Experiment gives Zn2Te3O8 (C2/c) a static permittivity of 16.2 (monoclinic, ceramic, microwave). Calculations on Zn$_{2}$Te$_{3}$O$_{8}$ (C2/c) with r²SCAN+D4 yield an ε(0) of 17.